B3LYP-D4/C-PCM with no outer waters predicts that [In(C10H12N2O8)(H2O)2]⁻(aq) (dodecahedral, singlet, ligand bound by 2 amine N and 4 carboxyl O; ligand, in any protonation state: ethylenediaminetetraacetate) has an internuclear distance between the most positively charged H and the O bonded to it of 0.971 Å, a zero-point energy correction of 752.8 kJ/mol and an indium coordination number (CN) of 8. r²SCAN gives o-Hf0.5Zr0.5O2 (Pca2₁, polar) ((111) film at +1% biaxial strain, one quasi-random Hf16Zr16O64 cell, uniform polarization reversal through the tetragonal structure) (remark: the same calculation in r2SCAN+rVV10 missed its lab check; real films switch at far lower fields) a homogeneous-switching coercive field from the path's steepest slope, forward of 13.9 MV/cm and an E_c (intrinsic, max. path slope, backward) of 13.7 MV/cm. HSE06 on r²SCAN geometries gives an O atom (bonded to 1 In, 1 Ga and 2 Zn; 2.93 Å from the defect) at an O vacancy holding one H (charge -1; as H on metal; the missing O was bonded to 1 In, 1 Ga and 1 Zn; nearest metals Zn at 1.5 Å, Ga at 1.6 Å, In at 2.4 Å, Ga at 3.1 Å and Zn at 3.3 Å) in amorphous 1:3:2 indium-gallium-zinc oxide (remark: such values missed their lab check; a learned potential made the glass; the structure isn't a minimum in HSE06; metals trap two of the electrons, and in HSE06 such forms are almost never as stable as charge +1) an oxygen-17 quadrupolar coupling C_Q of -2.33 MHz. CCSD(T)//ωB97X-D3(BJ) predicts that dissociative electron attachment to gas-phase WBr4 yielding Br⁻ and WBr3 (remark: not checked against measurements) has a thermochemical threshold at 0 K of -0.07 eV. HSE06 ΔSCF on r²SCAN geometries predicts that interstitial Os (Os_i) in diamond cubic silicon (Fd-3m, no. 227) (charge +2, atom: Si with 4 Si at 2.34 to 2.40 Å and 1 Os at 2.44 Å, 2.4 Å from the defect) (remark: such values missed their lab check; one k-point can split like atoms by about 0.3 eV; the frozen core may make Si's shifts 10 to 20% too large; less sure, as charge may have moved towards the hole) has a Si 2p XPS chemical shift relative to the defect-free host of 1.11 eV. rev-vdW-DF2//r²SCAN+rVV10 predicts that the reaction Ru(EtCp)2 → C14H17Ru* + H* (by C-H scission, on the surface's metal atoms; Ru(EtCp)2 = bis(ethylcyclopentadienyl)ruthenium) at a full inhibitor layer of 3-hexyne (bound by hexyne → C6H9* + ½ H2; 2.8 per nm²), less one molecule per cell, on clean TiN(100) (1.78 nm² cell) (remark: not checked against measurements) has a final-state energy with products adsorbed, relative to reactants at infinite separation of 0.39 eV. HSE06 on r²SCAN geometries gives Ge (Fd-3m) (under a constant hydrostatic pressure of 8 GPa, in tension along [111], other stresses relaxed, stress and strain counted from the hydrostatic state) (remark: on a coarse k-mesh that may miss the band edges) an E_g at σ_max(r2SCAN) of 0.00 eV. rev-vdW-DF2 gives Rh(111) with subsurface interstitial O (the most weakly bound atom of an adsorbed layer of 10.6 O atoms/nm² (6 per cell), with the others left on the surface, most stable site 2.15 to 4.3 Å deep) an O vib. freq. (fixed host, min. of 3 modes) of 560 cm-1, a middle of three vibrational eigenfrequencies with only the O atom free to move of 562 cm-1 and an O vibrational frequency (highest of three modes, frozen lattice) of 602 cm-1. a collision-limit estimate on CCSD(T)//PBE0-D3(BJ) gives the gas-phase reaction SiF3(NHtBu) → SiF3 + NHtBu (remark: not checked against measurements) a maximum possible log10 k∞ at 200 °C, k∞ in s⁻¹ of -33.0, a maximum possible log10 k∞ at 300 °C, k∞ in s⁻¹ of -23.8 and a maximum possible log10 k∞ at 400 °C, k∞ in s⁻¹ of -17.3. PBE0-D3(BJ)/SMD//B3LYP-D4 predicts that H3PO4-induced Si–C bond rupture in Si(OH)3-CH2SiH3 (a molecular model of SiC or SiCO) in aqueous media (3 further explicit waters, etchant at 1 mol/L, dissociative path) (remark: this method missed its lab check; in ωB97M-V/SMD it lies below a neighboring minimum, so is no barrier from that side) has a G_rel of the first TS (H transfer) at 25 °C, referenced to the free reactants of 133.1 kJ/mol, a Gibbs energy of the Si–C cleavage/H-transfer transition state (TS2) at 25 °C measured from the reactants at infinite separation of 126.4 kJ/mol and a Gibbs free energy of TS3 (H transfer) relative to the separated reactants at 25 °C of 113.2 kJ/mol. r²SCAN+rVV10 predicts that a 6-layer stack of H-MoTe2 in AbA BcB AbA BcB AbA BcB stacking (sites lettered from the bottom, anions in capitals) has an out-of-plane distance between the interfacial atomic planes of layers 1 and 2 from the bottom of 3.567 Å, an out-of-plane distance between the interfacial atomic planes of layers 2 and 3 from the bottom of 3.560 Å, an out-of-plane distance between the interfacial atomic planes of layers 3 and 4 from the bottom of 3.558 Å, an out-of-plane distance between the interfacial atomic planes of layers 4 and 5 from the bottom of 3.559 Å and an out-of-plane distance between the interfacial atomic planes of layers 5 and 6 from the bottom of 3.569 Å. B3LYP-D4/C-PCM with 12 explicit outer waters predicts that aqueous [Ni(CH5N)(H2O)5]²⁺ (octahedral, triplet, ligand bound by 1 amine N; ligand, in any protonation state: methylamine) has an average distance from nickel to the coordinated amino nitrogen of 2.083 Å, a mean Ni–O(aqua) distance of 2.128 Å, a total number of HBs donated to the outer solvating waters of 10 and a number of solute–outer water hydrogen bonds with the solute as acceptor of 5. RPBE-D3//r²SCAN+rVV10 predicts that SiH3 adsorbed on α-quartz SiO2(0001) with 9.7 geminal silanols per nm² (coverage 0.70 per nm², intact) (remark: the same calculation in r2SCAN+rVV10 missed its lab check) has an adsorption energy, negative when adsorption is favourable of -0.19 eV. transition-state theory on optB88-vdW//r²SCAN+rVV10 (no better than guessing on published processes) gives the initial uptake of bis(ethylcyclopentadienyl)ruthenium after the inhibitor 3-hexyne (100 Pa; a layer with a one-molecule gap in each cell wherever it stays) on unterminated Ru(0001) versus AlN(0001) bearing three NH2 and one NH3 per four top-layer Al atoms (one on each atom) (precursor at 10 Pa) (remark: r2SCAN+rVV10 missed its lab check on sticking probabilities; first steps on ideal surfaces, not a film's selectivity; this approach missed its lab check on selectivity; uptake on AlN may be too low; uptake on Ru(0001) is rough) a log10 of the uptake rate ratio of Ru(0001) to AlN at 150 °C of 26.9, a log10 of the uptake rate ratio of Ru(0001) to AlN at 250 °C of 21.5 and a log10 of the uptake rate ratio of Ru(0001) to AlN at 350 °C of 17.9. binary-encounter-Bethe (BEB) theory on Hartree-Fock orbitals with an ωB97M-V threshold predicts that gaseous HfBr3 (name: hafnium tribromide) (remark: not checked against measurements; Hartree-Fock's electronic state may differ from DFT's) has an electron-impact TICS at 8 eV of 0.0199 Å², an electron-impact TICS at 10 eV of 0.284 Å², an electron-impact TICS at 12 eV of 0.575 Å², an electron-impact TICS at 15 eV of 3.24 Å², an electron-impact TICS at 20 eV of 7.49 Å² and an electron-impact TICS at 30 eV of 12.2 Å². r²SCAN+rVV10 gives the band of the O-H stretch of weakly hydrogen-bonded OH bonded to two Hf (2 modes per cell) at the reacting site after the step O-H* + HfCl4 → O-HfCl3* + HCl on hydroxylated (001) surface of monoclinic HfO2 with 7.6 bridging OH groups per nm² (1.1 nm² cell) (remark: such values missed their lab check in r2SCAN+rVV10; the product may have lower forms; rough for a hydrogen-bonded group) an anharmonicity-corrected wavenumber (Morse model) of 3544 cm-1.